DFT results

ZrO₂ (P4₂/nmc), silicon at an interstitial site; DFT-HSE06; distance from the Si atom to its nearest neighbour, O (charge +4) 1.63 Å